With GGA-PBEsol, we obtain for CuAuBiSn₂ intermetallic [P3m1, no. 156] a density of states within about 0.2 eV of the Fermi level of 0.445 states/eV per atom.

With r²SCAN, we obtain for the calcium silver arsenide CaAgAs₂ [P4/nmm, no. 129] (remark: doubtful: it relaxed to a cell whose proportions differ from the given one's by over 8%; without LO-TO splitting) a highest zone-center phonon frequency of 182 cm-1.

With GGA-PBEsol, we obtain for NaAg2InCl6 [R3] (remark: doubtful) a hole mass (harmonic mean over directions) of 2.138 m_e.

With GGA-PBEsol, we obtain for Sr3LaTa2Fe2O12 [P1] (spins alternating (001) planes) a volume of 12.5 Å³/atom.